Compound	Symmetry	Functional	Atomic volume [Å3/atom]
Ag₂HgSiS₄	Pmn2₁, No. 31	r²SCAN	22